r2SCAN predicts that S substituting for Se in In3Se4 (P-43m) (1 in 16) has a lattice constant a of 6.013 Å, a mean distance from the doped site to its 3 nearest neighbours of 2.548 Å and a change in volume per atom of -0.727 %.